compound, case, theory, remark, result
splitting of surface-bound SiCl3OC(CH3)(CHC(CH3)(O)) into acac* and SiCl3* on the Ni/Si-terminated (111) facet of NiSi, acac: acetylacetonate, rev-vdW-DF2, "not checked against measurements; a lower, chelated state may have been missed", ΔE_r (each adsorbed species calculated separately) -0.86 eV
electron-induced dipolar dissociation of gaseous PF2Br into Br⁻ and PF2⁺, -, ωB97M-V//ωB97X-D3(BJ), not checked against measurements, reaction threshold energy from thermochemistry at 0 K 8.45 eV